DFT results

When rutile SnO2 [P4_2/mnm] is calculated with SevenNet-l3i5 (machine-learned potential), the ΔE relative to Cc is -355.4 meV atom⁻¹.